Computed values

Within r2SCAN, LiBa2Ag3Bi4 in P-4m2 is found to have a modulus of rigidity of 19 GPa and a modulus of elasticity of 50 GPa.
akermanite Ca2MgSi2O7 was studied in r2SCAN, where its modulus of rigidity equals 40 GPa and its modulus of elasticity equals 107 GPa.
Sc6GeS3 in P21/m was studied in r2SCAN, where its modulus of rigidity equals 45 GPa and its modulus of elasticity equals 116 GPa.
Within r2SCAN+rVV10, Sn2Te3 in C2/m is found to have a modulus of rigidity of 7.5 GPa and a modulus of elasticity of 19.2 GPa.
Ru2VSi in Fm-3m was studied in r2SCAN, where its modulus of rigidity equals 149 GPa and its modulus of elasticity equals 379 GPa.
Within r2SCAN+U, natrochalcite-type NaNi2H3S2O10 is found to have a modulus of rigidity of 41 GPa and a modulus of elasticity of 102 GPa.
Within r2SCAN+U, Li4Mo3O8 in C2 is found to have a modulus of rigidity of 29 GPa and a modulus of elasticity of 78 GPa.
BaZnPF in P4/nmm was studied in r2SCAN, where its modulus of rigidity equals 34 GPa and its modulus of elasticity equals 86 GPa.